1. rhombohedral Ca₃Ru in R3̄c: r2SCAN meta-GGA enthalpy of formation 0.21 eV/atom